compound	space group	system	functional	remark	conduction band minimum below the vacuum level [eV]
InGaAl3Sb5 (11-20)	R3m, rhombohedral	slab thickness = 4.4 Å	GGA-PBEsol	-	3.7
HgPF6Br	P1	sheet, 2 layers	r2SCAN+D3(BJ)	doubtful	9.7
InGa4PAs4 (010)	Imm2, orthorhombic	slab thickness = 6.0 Å	GGA-PBEsol	-	4.9
SrTeO4	P2/c	(010) surface, 18.1 Å film	HISS	-	2.5
ordered Sr0.5Ca0.5Si2 (11-20)	P-3m1, trigonal	slab thickness = 3.9 Å	BEEF-vdW	-	4.0
NbGaF6	-	(001) film, about 13 Å thick (on the ordered crystal's own axes), with Br for the outermost F	HSE	-	4.1
BaAuSbTe3 (010)	P2_1/m, monoclinic	slab thickness = 8.9 Å	HSE	-	3.4
InGaPSb	P3m1	(11-20) surface, 6.3 Å film	LDA	-	4.9
LaCoC2 (010)	Cc, monoclinic	slab thickness = 10.8 Å	r2SCAN+rVV10	-	2.9
InAl3PAs3 (11-20)	P3m1, trigonal	slab thickness = 8.1 Å	LDA	-	3.9
Ga3N2P (110)	Cmc2_1, orthorhombic	slab thickness = 10.2 Å	HISS	-	3.4
Mg2V2O7 (magnesium pyrovanadate)	C2/m, monoclinic	(110)-oriented surface, slab thickness = 15.1 Å	GGA-PBEsol	-	4.8